Computed values

According to HSE06, SrCd2H6 (strontium cadmium hydride) (C2/m) (remark: doubtful: the result may have an error that comes from the set-up or the analysis) has a mean distance from the H site to its first shell of neighbours of 2.413 Å.